First-principles data

defect complex of an oxygen vacancy and an added nitrogen atom near the a-SiO2/a-InGaZnO4 heterointerface (2.2 Å from interface 2 on the amorphous InGaZnO4 side) was studied in TASK (remark: one site in one model; a metastable level in HSE06; the glass itself may hold the carrier; includes a wider rearrangement of the stack; an unsure charge correction; the same calculation in HSE06 missed its lab check), where its (+2/+1) charge transition level above the VBM of amorphous InGaZnO4 equals 0.80 eV and its (+1/0) charge transition level above the VBM of amorphous InGaZnO4 equals 0.34 eV.